formula; space group; case; experimental value; functional; calculated band gap [eV]
Au3Zn; Pm-3m; (111) face, 4.6 Å thick film; -; DFT (PBE); 0.0
CsRbCd2Br6; Fm-3m; -; -; DFT (PBEsol); 0.7
LuOF; R-3m; (0001) face, 6.2 Å thick film; -; HSE06@PBE; 6.1
MgZnSSe; P3m1; (11-20) surface, 8.0 Å film; -; r2SCAN meta-GGA; 3.2
ScGe2SbSe5; P3m1; -; -; HSE06 hybrid DFT; 0.9
BaSrTi2O6; R3m; -; Ba0.5Sr0.5TiO3 (alloy, Pm-3m): optical gap = 3.05 eV (film, spin-coated at 5500 rpm on Si, annealed at 850 C, Tauc plot from reflectance); HSE06 hybrid DFT; 3.8
CoSbO4; I-4m2; -; -; DFT (PBE); 0.0
Ge2Ga2Te5; P-3m1; -; -; rVV10; 0.0